Calculated properties

- WCl5 adsorbed on bare α-Al2O3(0001), coverage 0.73 per nm², intact: r²SCAN+rVV10 (remark: at best metastable, as a reacted form is lower in r2SCAN+rVV10; a bond of the surface opens) shortest Cl-Al bond length between adsorbate and surface 2.23 Å, shortest W-O bond length between adsorbate and surface 1.79 Å, largest change in W-Cl bond length on adsorption 0.355 Å